Simulation summary

Pnma CaSnO3(100) on F-43m GaP(110) by r2SCAN+rVV10 -> work of separation 1.47 J/m², shortest distance across 1.96 Å, interface dipole -1.05 eV
film of CuGaSe₂(110) (I4̄2d) on BeTe(110) (F4̄3m) by r2SCAN+rVV10 -> work of separation 1.16 J/m², shortest distance across 2.21 Å, interface dipole 0.0608 eV
film of NbSb₂(201̄) (C2/m) on MgI₂(0001) (P3̄m1) by r2SCAN+rVV10 (remark: this method failed a lab check: work of separation) -> work of separation 0.231 J/m²
film of BeTe(110) (F4̄3m) on Ga₂Se₃(010) (Cc), coincidence cell 2 by r2SCAN+rVV10 -> work of separation 0.196 J/m², shortest distance across 2.25 Å, interface dipole 0.0542 eV
film of CdTe(110) (F4̄3m) on PbTiO₃(100) (P4mm) by r2SCAN+rVV10 -> work of separation 0.411 J/m², shortest distance across 2.24 Å, interface dipole 0.668 eV
Fm-3m Co(100) on Cmc21 WP2(010) by r2SCAN+rVV10 -> work of separation 2.78 J/m², shortest distance across 2.19 Å, contact potential -0.530 eV
film of Ba₃SnO(110) (Pm3̄m) on TiRe(110) (Pm3̄m) by r2SCAN+rVV10 -> work of separation 1.25 J/m², shortest distance across 2.87 Å, contact potential -2.98 eV
P-3m1 Ba5Ta4O15(0001) on Fd-3m MgRh2O4(111) by r2SCAN+rVV10 -> work of separation 2.07 J/m², shortest distance across 2.00 Å, interface dipole -0.925 eV
Au(111)/Ti-terminated Ti₃SiC₂(0001) by r2SCAN+rVV10 -> work of separation 4.37 J/m², work of adhesion (at most twice the metal's surface energy) 2.45 J/m², contact angle 0 degrees, spacing 2.23 Å
R-3 SbI3(10-11) on P42/mnm ZnF2(110) by r2SCAN+rVV10 -> work of separation 0.264 J/m², shortest distance across 2.85 Å, interface dipole -1.08 eV
P21/c HfO2(11-1) on Immm Rb2PtS2(013) by r2SCAN+rVV10 -> work of separation 0.854 J/m², shortest distance across 2.67 Å, interface dipole 1.42 eV
film of ZnTe(110) (F4̄3m) on CuAlTe₂(110) (I4̄2d) by r2SCAN+rVV10 -> work of separation 0.939 J/m², shortest distance across 2.54 Å, interface dipole -0.143 eV